Rh2FeTa in P4/mmm, tetragonal was studied in HSE06, where its net spin moment equals 0.7 μB/atom. CrCoPt2 in P4/mmm was studied in LDA (remark: doubtful), where its net spin moment equals 0.3 μB/atom. Within LDA, Ca2MnO3 in Immm is found to have a net spin moment of 0.5 μB/atom. Er2AsO2 in I4/mmm, tetragonal was studied in HSE06, where its net spin moment equals 1.2 μB/atom. VZrP in P-62m, hexagonal was studied in rMS-RPBEl, where its net spin moment equals 0.4 μB/atom. CuNiC4N4 in Cmcm, orthorhombic was studied in CAM-B3LYP, where its net spin moment equals 0.1 μB/atom. Within HSE06, Sn2CuAu2Co in Immm, orthorhombic (uniaxial strain ∥ [100]: -0.75%) (remark: not the ground state) is found to have a net spin moment of 0.3 μB/atom. GaAl2Cr6C3 in C2/m, monoclinic was studied in rev-vdW-DF2, where its net spin moment equals 0.3 μB/atom. Within optB88-vdW, Al2CuCo3 in P4mm, tetragonal (+3% equibiaxial strain in (001), other strain components zero) is found to have a net spin moment of 0.4 μB/atom. Within PBEsol, GaNiPt2 in P4/mmm, tetragonal is found to have a net spin moment of 0.1 μB/atom. Within PBEsol+SOC, PbNi2O4 in Fd-3m, cubic is found to have a net spin moment of 0.4 μB/atom. PbAu2Ti3 in P4/mmm, tetragonal was studied in r²SCAN, where its net spin moment equals 0.7 μB/atom. BiPdDy in F-43m, cubic was studied in PBEsol+U+SOC (remark: not the ground state), where its net spin moment equals 1.6 μB/atom. Within HSE06, InVSbF6 in P3, trigonal (+2% equibiaxial strain in (0001), other strain components zero) is found to have a net spin moment of 0.3 μB/atom. Within vdW-DF-cx, HfMnO3 in R-3, rhombohedral (in the unit cell of MnPtO3) is found to have a net spin moment of 0.0 μB/atom. Within vdW-DF-C09, CoPdAgIn in Pmmm (remark: doubtful: it relaxed to a cell whose proportions differ from the given one's by over 8%) is found to have a net spin moment of 0.2 μB/atom. Within r²SCAN, MnFe2Co in R-3m is found to have a net spin moment of 2.7 μB/atom. CuAl2-type iron digermanide (under biaxial strain of +2.4% in the (110) plane) was studied in PBEsol, where its net spin moment equals 0.4 μB/atom. Mn2SrBa2O8 in R-3m, rhombohedral was studied in r²SCAN, where its net spin moment equals 0.3 μB/atom. ordered Ti0.5Hf0.5WN2 in Pmm2, orthorhombic was studied in HSE06, where its net spin moment equals 0.0 μB/atom. Al3Ir2Fe in P4/mmm, tetragonal was studied in r²SCAN, where its net spin moment equals 0.0 μB/atom. PbCo2Sc in Fm-3m, cubic was studied in r2SCAN+rVV10, where its net spin moment equals 0.4 μB/atom. Within HSE06, monoclinic lithium manganese(III) oxide in C2/m, monoclinic (remark: not the ground state) is found to have a net spin moment of 1.0 μB/atom. Within PBEsol, CoMo3 in Immm (+0.5% uniaxial strain along [001]) is found to have a net spin moment of 0.3 μB/atom.